1. layered hexagonal polymorph of AlN (kept unbuckled) with magnesium on 18.8% of the metal sites and 6.25% of the nitrogen sites vacant for charge balance, fully relaxed, single Al39Mg9N45 SQS: DFT (PBEsol) (remark: not checked against measurements) unit-cell parameter a 3.363 Å, unit-cell edge c 4.178 Å
2. zinc-blende CdS (F-43m), Br on S's site: r2SCAN with HSE06 band edges + a hydrogenic model with r2SCAN's band mass (remark: this method missed its lab check) charge-state transition level (+/0) referenced to the VBM 2.08 eV, charge-state transition level (+/0) under the CBM 0.03 eV [experimental value: CdS (P63mc): defect level below the conduction band 0.03 eV (for Br, donor, on S site), defect level below the conduction band 32.5 meV, or 0.0325 eV (for Br, donor)]